Calculated properties

the reaction HCOOH* → HCO* + OH* on Rh(100) was studied in optB88-vdW//rev-vdW-DF2 (remark: not checked against measurements), where its ΔE of reaction with adsorbates at infinite separation equals -0.70 eV.